gas-phase reaction SnCl(OH)3 → Sn(OH)3 + Cl / PBE0-D3(BJ) / Sn-Cl bond length to the leaving ligand in the reactant 2.307 Å / overall Wiberg-Mayer bond order between the leaving ligand and the rest of the complex 0.82 / reciprocal of the compliance constant of the bond that breaks 214 N/m / Bader charge of the leaving ligand in the reactant -0.57 e / D_e to unrelaxed fragments 376 kJ mol⁻¹
TiO2 in its rutile form, (100) film strained 25% of the way to the lattice of RhO2, space group Pnnm, the ideal rutile cell's axes / r2SCAN+rVV10 (remark: not checked against measurements; functionals disagree on whether it's polar; undoped rutile TiO2 comes out much too soft) / ionic polarization calculated from formal charges 0.0 μC cm⁻²
supported cluster of 2 cobalt atoms on bare β-Mo2N(001), lowest-lying isomer found, unreacted with the support / r2SCAN+rVV10 (remark: this method missed its lab check; rests on an intact structure that is metastable against reacting with the surface; the slab's magnetism may be an artefact; its magnetic state differs between methods; the reference is hcp Co, though this method puts fcc lower) / formation energy per atom with respect to bulk metal 1.15 eV
the aqueous equilibrium [MoO3(OH)]⁻ + H2O2 ⇌ [MoO2(O2)(OH)]⁻ + H2O, ligand, in any protonation state: peroxide / PBE0-D3(BJ)/SMD//B3LYP-D4 with no outer waters (remark: not checked against measurements, and ωB97M-V/SMD's mean absolute error on binding constants is 8.1 log units) / log_10 K (25 °C) 3.9
H2* → 2 H* on CH2CHCH2-precovered Rh(111) (3.0 CH2CHCH2/nm²), A = 1.01 nm² / RPBE//rev-vdW-DF2 (remark: not checked against measurements; an adsorbed state may be short-lived; it may split as it lands) / surface reaction energy ΔE, each adsorbate in its own cell -0.65 eV
B4 ZnO, tantalum at the zinc position, charge state +3, free-carrier scattering neglected, defect concentration 1 × 10²⁰ cm⁻³, T = 300 K, RTA / PBEsol (partly with r2SCAN force constants) + T-matrix and Boltzmann transport (remark: the same calculation in r2SCAN missed its lab check on dopants that give free carriers; the defect's scattering is probably a little low) / frequency up to which the spectral thermal conductivity integrates to 50% of κ_lat 1.9 THz / phonon MFP at 50% thermal conductivity accumulation 45 nm
GaInZnO4 (space group R3m), platinum at the zinc position / r2SCAN with HSE06 band edges (remark: such peaks were too low in GaN) / emission peak energy for radiative electron capture in charge state +2 0.65 eV
the gas-phase ion-pair formation e⁻ + ZrCl2(OH) → ZrCl2⁺ + OH⁻ + e⁻ / ωB97M-V//ωB97X-D3(BJ) (remark: not checked against measurements) / 0 K thermochemical threshold energy 11.20 eV
the gas-phase reaction AlCl2(NMe2) → AlHCl2 + MeN=CH2 / r2SCAN-D4//PBE0-D3(BJ) (remark: not checked against measurements) / enthalpy change of the reaction at 298 K 189.3 kJ mol⁻¹
gas-phase electron-impact dissociative ionization AlH2F + e⁻ → H⁺ + AlHF + 2e⁻ / B2GP-PLYP-D3(BJ)//ωB97X-D3(BJ) (remark: not checked against measurements) / 0 K thermochemical threshold energy 17.08 eV
isolated Co adatom on Cu(111) covered with 0.25 ML of S / r2SCAN+rVV10 (remark: the added element's arrangement is assumed) / nearest S neighbor distance at the minimum-energy binding site 2.32 Å / height h at the preferred adsorption site, above the top atom of the clean surface 0.30 Å / q_Bader at the most stable adsorption site 0.70 e / absolute value of the Hirshfeld-projected spin moment on the adatom, most stable site 2.00 μB
Ge-Si bond oxidation in an aqueous medium with HO2⁻ as the oxidant (SiGe represented by a GeH2(SiH3)-SiH3 cluster), stepwise oxidation mechanism, 2 additional explicit waters, etchant concentration 1 mol/L / PBE0-D3(BJ)/SMD//B3LYP-D4 (remark: this method missed its lab check; the change with temperature is unreliable; ωB97M-V's barriers for Ge and SiGe are far above those from measured etch rates) / log10 k (Eyring, per bond, k in s⁻¹, 80 °C, 1 M etchant) 5.2
gas-phase reaction TeCl(hmds) → TeCl + hmds, hmds: bis(trimethylsilyl)amido / PBE0-D3(BJ) / Te-N bond length to the leaving ligand in the reactant 1.989 Å / overall Wiberg-Mayer bond order between the leaving ligand and the rest of the complex 0.99 / reciprocal of the compliance constant of the bond that breaks 315 N/m / Bader charge of the leaving ligand in the reactant -0.39 e / D_e to unrelaxed fragments 297 kJ mol⁻¹
aqueous [Cr(OH)4(H2O)2]⁻, octahedral, quartet / ωB97M-V/SMD//B3LYP-D4 with no outer waters / lowest Cr–OH Wiberg bond index 0.46 / highest Wiberg bond index (WBI) between Cr and a hydroxide ligand 0.54 / Wiberg bond index (WBI) of the Cr–water bond 0.20
O vacancy in the vicinity of the a-InGaZnO4/a-HfO2 interface, 6.7 Å into the amorphous InGaZnO4 from interface 2, total charge 0, reaction: the O vacancy + H2 → 2 H on its cations / RPBE (remark: one path at one site in one model; may include a change elsewhere in the stack; the reactants have a lower arrangement; not checked against measurements) / relative energy of the initial state (zero: separated neutral site and H2 gas molecule) 1.21 eV
gas-phase ligand exchange WH2Cp2 + AlCl3 → WHCp2Cl + AlHCl2 / PW6B95-D3(BJ)//ωB97X-D3(BJ) (remark: not checked against measurements) / ΔH of reaction at 298 K 75.0 kJ mol⁻¹